Computed values

* α-cristobalite SiO2(101) with 4.9 Cl per nm², etch step (*O)3SiCl + H2O(g) → (*O)2SiCl(OH) + *OH (H2O breaking the Si-O back bond), 1.63 nm² cell: HSE06-D3(BJ)//r2SCAN+rVV10 with a CCSD(T) cluster correction (remark: r2SCAN+rVV10 missed its lab check on barriers) reaction barrier measured from the adsorbed initial state 1.53 eV, transition-state energy relative to the separated reactants 1.34 eV, reverse activation energy 1.30 eV, effective activation energy Ea,eff (greatest rise from any state to any later state) 1.53 eV
* otherwise clean Ge(001)-2×1, reaction Cl* + H* → HCl(g) (recombinative desorption) at facing atoms of two dimer rows (Ge-Cl and Ge-H), 2.56 nm² cell: r2SCAN+rVV10 (remark: this method missed its lab check on barriers) E_act 1.38 eV, Ea,rev (from adsorbed products) 0.10 eV, overall activation energy, largest rise from any state to a later one, with desorption included 1.64 eV
* β-Si3N4(0001) with 6.0 Cl and 6.0 NH per nm², etch step (*N)2(*NH)SiCl + HF(g) + HF(g) → (*N)2SiClF + *NH2 + HF(g) (HF breaking the Si-N back bond (to *NH), with a second HF as the proton's relay), 1.50 nm² cell: rev-vdW-DF2//r2SCAN+rVV10 (remark: r2SCAN+rVV10 missed its lab check on barriers; a higher saddle may lie on the way; the path runs on past a lower adduct) reaction barrier measured from the adsorbed initial state 1.57 eV, transition-state energy relative to the separated reactants 1.08 eV, activation barrier in the backward direction from an intermediate 0.85 eV, overall activation energy (maximum energy rise from any state to any later state, desorption included) 1.74 eV